1. bare Ru(0001) slab, O atom (in CHO2; bonded to C, and to Ru of the surface) of reacted HCOOH (split into CHO2 (on Ru) and H (on Ru)), areal coverage of 0.99 per square nanometer: PBEsol ΔSCF on r2SCAN+rVV10 geometries (remark: not checked against measurements; other products may be lower) core-level O 1s binding-energy shift (relative to O bonded to C in gaseous HCOOH, after adding the adsorbate-free surface's work function) -2.59 eV
2. bare non-crystalline InGaZnO₄, O atom (in ClMoO2; bonded to Mo, and to Ga of the surface) of reacted MoO2Cl2 (split into ClMoO2 (on Ga and O) and Cl (on Zn)), areal coverage of 0.86 per square nanometer: HSE06 ΔSCF on r2SCAN+rVV10 geometries (remark: not checked against measurements; one small patch, and a learned potential made the glass; other products may be lower) core-level O 1s binding-energy shift (relative to O bonded to Mo in gaseous MoO2Cl2) -0.26 eV
3. amorphous layers of HfO₂ and SiO₂ between TiN(001) contacts with 1.7 × 10¹⁴ cm⁻² of additional oxygen, O atom (bonded to 3 Hf at 2.01 to 2.36 Å; 2.8 Å from the defect's centre; 4.3 Å into the amorphous HfO2 from the electrode's outer plane) at C on O's site (2.1 Å into the amorphous HfO2 from the electrode's outer plane) in a stack: PBEsol ΔSCF on r2SCAN geometries (remark: atoms' shifts narrowly missed their lab check; one small model of the interface; includes a wider rearrangement of the stack; the shift's zero is unsure by a few tenths of an eV) core-level O 1s binding-energy shift (relative to the mean line 3 to 5.5 Å from the metal in the amorphous HfO2 without the defect) -0.27 eV, initial-state part of the O 1s shift (relative to the mean line 3 to 5.5 Å from the metal in the amorphous HfO2 without the defect) -0.13 eV, final-state (screening) part of the O 1s shift (relative to the mean line 3 to 5.5 Å from the metal in the amorphous HfO2 without the defect) -0.14 eV
4. amorphous mixed oxide of indium, gallium and zinc in the atomic proportions 1:1:4, O atom (neighbours Ga at 1.79 Å (which has 4 O), Zn at 1.93 Å (4 O), Zn at 1.94 Å (4 O); 3.59 Å from the defect) at an O vacancy (charge +2; the missing O was bonded to 1 In, 1 Ga and 2 Zn; nearest metals Ga at 2.0 Å, Zn at 2.1 Å, Zn at 2.6 Å, In at 2.7 Å and Zn at 3.2 Å): HSE06 ΔSCF on r2SCAN geometries (remark: not checked against measurements; a learned potential made the glass; includes a lasting rearrangement of the glass; without the cell's charged background, about 0.2 eV higher per unit of positive charge) core-level O 1s binding-energy shift (relative to its element's mean in the defect-free film) 0.05 eV
5. rutile GeO₂, Mo atom occupying a Ge lattice site (MoGe), charge +2, atom: O with 1 Mo at 1.85 Å and 2 Ge at 1.94 to 2.04 Å, 1.8 Å from the defect: PBEsol ΔSCF on r2SCAN geometries (remark: such values missed their lab check; less sure, as charge may have moved towards the hole) core-level O 1s binding-energy shift (relative to the perfect crystal) 0.96 eV
6. amorphous In-Ga-Zn oxide (In:Ga:Zn = 2:2:1), O atom (of a hydroxyl; neighbours Zn at 1.99 Å (which has 4 O), In at 2.15 Å (6 O); H at 0.986 Å; 0.99 Å from the defect) at interstitial H (charge +1; as a hydroxyl; nearest metals Zn at 2.3 Å, Zn at 2.5 Å, In at 2.7 Å, Ga at 2.9 Å and Ga at 3.0 Å): r2SCAN ΔSCF (remark: a learned potential made the glass; includes a lasting rearrangement of the glass; without the cell's charged background, about 0.2 eV higher per unit of positive charge) core-level O 1s binding-energy shift (relative to its element's mean in the defect-free film) 0.70 eV
7. Si(100)-(2×1), with one H on each dimer atom, O atom (in C5H6F3O2; bonded to C, and to Si of the surface; accepting an H bond from O) of reacted trifluoroacetylacetone (enol) (turned into C5H6F3O2 (with H from the slab, on Si)), coverage 0.85 per nm²: r2SCAN ΔSCF on r2SCAN+rVV10 geometries (remark: not checked against measurements; other products may be lower) core-level O 1s binding-energy shift (relative to O bonded to H and C in gaseous Htfac) -2.74 eV, initial-state part of the O 1s shift (relative to O bonded to H and C in gaseous Htfac) -0.62 eV, final-state (screening) part of the O 1s shift (relative to O bonded to H and C in gaseous Htfac) -2.12 eV
8. amorphous mixed oxide of indium, gallium and zinc in the atomic proportions 10:1:1, O atom (of a hydroxyl; neighbours In at 2.08 Å (which has 5 O), In at 2.20 Å (6 O), In at 2.58 Å (7 O); H at 0.990 Å; 0.99 Å from the defect) at interstitial H (charge -1; as a hydroxyl; nearest metals In at 2.6 Å, In at 2.7 Å, In at 2.7 Å, In at 2.8 Å and In at 2.9 Å): HSE06 ΔSCF on r2SCAN geometries (remark: a learned potential made the glass; it may ionize in a larger cell; metals trap two of the electrons, and in HSE06 such forms are almost never as stable as charge +1; without the cell's charged background, about 0.2 eV higher per unit of positive charge) core-level O 1s binding-energy shift (relative to its element's mean in the defect-free film) 0.40 eV
9. amorphous indium-gallium oxide (1:5 In:Ga), O atom (neighbours Ga at 1.83 Å (which has 4 O), Ga at 2.01 Å (5 O), In at 2.24 Å (5 O); 3.27 Å from the defect) at an O vacancy (charge 0; the missing O was bonded to 2 In and 2 Ga; nearest metals In at 2.0 Å, In at 2.0 Å, Ga at 2.1 Å, Ga at 2.5 Å and Ga at 3.1 Å): HSE06 ΔSCF on r2SCAN geometries (remark: not checked against measurements; a learned potential made the glass) core-level O 1s binding-energy shift (relative to its element's mean in the defect-free film) -0.65 eV
10. amorphous mixed oxide of indium, gallium and zinc in the atomic proportions 2:1:1, O atom (neighbours Ga at 1.91 Å (which has 5 O), In at 2.06 Å (5 O), In at 2.09 Å (5 O)), defect-free, melt-quenched sample 1: r2SCAN ΔSCF (remark: not checked against measurements; a learned potential made the glass) core-level O 1s binding-energy shift (relative to its element's mean in the defect-free film) 0.05 eV
11. amorphous indium-gallium oxide (1:1 In:Ga), random atom, no defects introduced: r2SCAN ΔSCF (remark: not checked against measurements; a learned potential made the glass) core-level O 1s binding-energy shift (relative to its element's mean in the defect-free film, mean over 32 sites) 0.05 eV, core-level O 1s binding-energy shift (relative to its element's mean in the defect-free film, lowest of 32 sites) -0.88 eV, core-level O 1s binding-energy shift (relative to its element's mean in the defect-free film, highest of 32 sites) 1.05 eV, scatter (1σ) of the core-level O 1s binding-energy shift (over 32 sites) 0.47 eV, core-level O 1s binding-energy shift (relative to its element's mean in the defect-free film, mean over the 7 sites where it's bonded to 2 In and 1 Ga) -0.37 eV, core-level O 1s binding-energy shift (relative to its element's mean in the defect-free film, mean over the 6 sites where it's bonded to 2 In and 2 Ga) 0.43 eV
12. amorphous In-Ga-Zn oxide (In:Ga:Zn = 3:1:2), O atom (neighbours Ga at 1.85 Å (which has 4 O), Zn at 2.04 Å (4 O), In at 2.19 Å (6 O)), defect-free, quenched sample 1: r2SCAN ΔSCF (remark: not checked against measurements; a learned potential made the glass) core-level O 1s binding-energy shift (relative to its element's mean in the defect-free film) -0.17 eV
13. α-cristobalite SiO₂(101) surface with 4.9 single silanol groups per nm², O atom (in AlCl3HHfO2; bonded to Al and Hf) of the adsorbed product of the step Al-O-H* + HfCl4 → Al-O-HfCl3* + HCl (earlier: AlMe3 monomer binds at O-H and loses Me as CH4, then H2O replaces the grafted group's Me with OH, releasing CH4 (twice)), areal coverage of 0.61 per square nanometer: PBEsol ΔSCF on r2SCAN+rVV10 geometries (remark: not checked against measurements; the product may have lower forms) core-level O 1s binding-energy shift (relative to O bonded to 2 H in gaseous H2O) -3.26 eV
14. SiO2 on Si(001) (model 3), O atom (bonded to 2 Si at 1.62 to 1.65 Å with an angle of 149°; 1.6 Å from the defect's centre; 0.3 Å into the Si from the interface) at a regular Si-Si bond with added 2 F (charge 0; 0.6 Å into the Si from the interface) in a stack: r2SCAN ΔSCF on HSE06 geometries (remark: atoms' shifts narrowly missed their lab check; one small model of the interface; atoms move off their sites) core-level O 1s binding-energy shift (relative to the same atom without the defect) 0.53 eV
15. amorphous mixed oxide of indium, gallium and zinc in the atomic proportions 5:1:6, O atom (of a hydroxyl; neighbours Zn at 1.99 Å (which has 4 O), In at 2.28 Å (6 O), In at 2.38 Å (4 O); H at 0.975 Å; 0.97 Å from the defect) at interstitial H (charge -1; as a hydroxyl; nearest metals Zn at 2.4 Å, In at 2.6 Å, In at 2.8 Å, In at 2.9 Å and In at 3.1 Å): LAK ΔSCF on r2SCAN geometries (remark: a learned potential made the glass; metals trap two of the electrons, and in HSE06 such forms are almost never as stable as charge +1; includes a lasting rearrangement of the glass; without the cell's charged background, about 0.2 eV higher per unit of positive charge) core-level O 1s binding-energy shift (relative to its element's mean in the defect-free film) 1.65 eV
16. Mo(110) with one threefold-site O atom per two top-layer Mo atoms (2×1 periodicity), O atom (bonded to Ru) of intact adsorbed RuO4, areal coverage of 0.89 per square nanometer: r2SCAN ΔSCF on r2SCAN+rVV10 geometries (remark: not checked against measurements; partly dissociated, with a bond stretched by over 18%; at best metastable, as a reacted form is lower; a bond of the surface opens) core-level O 1s binding-energy shift (relative to O bonded to Ru in gaseous RuO4, after adding the adsorbate-free surface's work function) -3.82 eV, initial-state part of the O 1s shift (relative to O bonded to Ru in gaseous RuO4, after adding the adsorbate-free surface's work function) -0.22 eV, final-state (screening) part of the O 1s shift (relative to O bonded to Ru in gaseous RuO4, after adding the adsorbate-free surface's work function) -3.60 eV
17. a-Al₂O₃ (7.2 F/nm²), O atom (bonded to C, and to Al of the surface) of intact adsorbed acetic acid, areal coverage of 0.90 per square nanometer: r2SCAN ΔSCF on r2SCAN+rVV10 geometries (remark: not checked against measurements; one small patch, and a learned potential made the glass; the surface is metastable, as it has a lower form) core-level O 1s binding-energy shift (relative to O bonded to C in gaseous AcOH) 1.90 eV, initial-state part of the O 1s shift (relative to O bonded to C in gaseous AcOH) 2.88 eV, final-state (screening) part of the O 1s shift (relative to O bonded to C in gaseous AcOH) -0.98 eV
18. amorphous HfO2 on amorphous In3GaZn2O8, O atom (bonded to 1 Ga at 1.91 Å, 1 Hf at 2.09 Å and 2 In at 2.16 to 2.33 Å; 2.2 Å from the defect's centre; 1.1 Å into the amorphous In3GaZn2O8 from the interface) at an O vacancy (charge +2; 1.6 Å into the amorphous In3GaZn2O8 from the interface) in a stack: HSE06 ΔSCF (remark: atoms' shifts narrowly missed their lab check; one small model of the interface; includes a wider rearrangement of the stack) core-level O 1s binding-energy shift (relative to the same atom without the defect) 0.98 eV
19. TiN(001)–monoclinic HfO₂(010)–TiN(001) sandwich structure, O atom (bonded to 2 Hf at 1.96 to 2.00 Å and 1 Ti at 2.05 Å; 2.9 Å from the defect's centre; 2.0 Å into the monoclinic HfO2(010) from the electrode's outer plane) at O on N's site (in the electrode's outer plane) in a stack: LAK ΔSCF on r2SCAN geometries (remark: atoms' shifts narrowly missed their lab check; one small model of the interface; the stack has a lower, rebuilt form; the shift's zero is unsure by a few tenths of an eV) core-level O 1s binding-energy shift (relative to the mean line 3 to 5.5 Å from the metal in the monoclinic HfO2(010) without the defect) -0.24 eV
20. monoclinic HfO2 (space group P21/c), S on O's site, charge 0, on the O site with 3 Hf at 2.04 to 2.14 Å, atom: O with 3 Hf at 2.03 to 2.25 Å, 2.8 Å from the defect: r2SCAN ΔSCF (remark: such values missed their lab check) core-level O 1s binding-energy shift (relative to the same site in the perfect crystal) -0.30 eV, core-level O 1s binding-energy shift (relative to the mean over O's sites in the perfect crystal) -0.54 eV, initial-state part of the O 1s shift (relative to the same site in the perfect crystal) -0.18 eV, final-state (screening) part of the O 1s shift (relative to the same site in the perfect crystal) -0.12 eV
21. amorphous In-Ga oxide (In:Ga = 1:2), O atom (neighbours Ga at 1.83 Å (which has 4 O), In at 2.07 Å (4 O), In at 2.13 Å (6 O)), defect-free, quenched sample 1: LAK ΔSCF on r2SCAN geometries (remark: not checked against measurements; a learned potential made the glass) core-level O 1s binding-energy shift (relative to its element's mean in the defect-free film) 0.30 eV
22. amorphous mixed oxide of indium, gallium and zinc in the atomic proportions 4:2:3, O atom (of a hydroxyl; neighbours In at 2.08 Å (which has 5 O), In at 2.10 Å (6 O); H at 1.013 Å; 1.01 Å from the defect) at interstitial H (charge -1; as a hydroxyl; nearest metals In at 2.6 Å, In at 2.7 Å, In at 2.8 Å, In at 2.8 Å and Zn at 3.1 Å): LAK ΔSCF on r2SCAN geometries (remark: a learned potential made the glass; it may ionize in a larger cell; metals trap two of the electrons, and in HSE06 such forms are almost never as stable as charge +1; includes a lasting rearrangement of the glass; without the cell's charged background, about 0.2 eV higher per unit of positive charge) core-level O 1s binding-energy shift (relative to its element's mean in the defect-free film) 0.75 eV
23. amorphous Al₂O₃ film on amorphous In₃GaZn₂O₈, O atom (bonded to 1 Al at 1.76 Å, 1 Ga at 1.99 Å and 1 In at 2.26 Å; 2.7 Å from the defect's centre; 0.6 Å into the amorphous In3GaZn2O8 from the interface) at an O vacancy (charge 0; 2.8 Å into the amorphous In3GaZn2O8 from the interface) in a stack: PBEsol ΔSCF on HSE06 geometries (remark: atoms' shifts narrowly missed their lab check; one small model of the interface; includes a wider rearrangement of the stack; not converged with the cell's size) core-level O 1s binding-energy shift (relative to the mean line inside the amorphous In3GaZn2O8 without the defect) 0.23 eV, initial-state part of the O 1s shift (relative to the mean line inside the amorphous In3GaZn2O8 without the defect) -0.16 eV
24. amorphous indium-zinc oxide (1:3 In:Zn), O atom (neighbours Zn at 1.89 Å (which has 4 O), Zn at 1.98 Å (5 O), In at 2.13 Å (6 O), In at 2.22 Å (4 O); 3.19 Å from the defect) at an O vacancy (charge 0; the missing O was bonded to 2 In and 2 Zn; nearest metals Zn at 1.5 Å, In at 1.9 Å, In at 2.4 Å, Zn at 2.6 Å and Zn at 3.0 Å): LAK ΔSCF on r2SCAN geometries (remark: not checked against measurements; a learned potential made the glass; it may ionize in a larger cell; includes a lasting rearrangement of the glass) core-level O 1s binding-energy shift (relative to its element's mean in the defect-free film) -0.36 eV